1. (21-30)-plane 180° domain wall of wz-CuBr, kinked IDB*, kink spacing 2½ cells, migrating by kink motion, +3% biaxial strain perpendicular to the polar axis: r2SCAN+rVV10 d_mean(Cu) inside a domain 2.458 angstrom, mean bond distance around Cu atoms at the domain wall 2.472 angstrom, average bond distance around Cu in the transition state of domain-wall migration 2.464 angstrom
2. (11-20)-plane 180° domain wall of wz-CuI, IDB with armchair geometry: r2SCAN+rVV10 d_mean(Cu) inside a domain 2.589 angstrom, mean bond distance around Cu atoms at the domain wall 2.612 angstrom, average bond distance around Cu in the transition state of domain-wall migration 2.605 angstrom